First-principles data

Ag–Cs pair (neutral atoms, isolated), lowest electronic state found, head-on collision, vs. center-of-mass energy by scalar-relativistic PBE0 (remark: not checked against measurements) -> distance of closest approach r_0 at E = 1000 eV 0.730 Å, distance of closest approach r_0 at E = 3000 eV 0.527 Å
Kr–Ir pair (neutral atoms, isolated), lowest electronic state found, head-on collision, vs. center-of-mass energy by scalar-relativistic LDA (remark: not checked against measurements; lacks spin-orbit coupling, which matters here) -> distance of closest approach r_0 at E = 1 eV 1.972 Å, distance of closest approach r_0 at E = 3 eV 1.851 Å, distance of closest approach r_0 at E = 10 eV 1.652 Å, distance of closest approach r_0 at E = 30 eV 1.431 Å, distance of closest approach r_0 at E = 100 eV 1.171 Å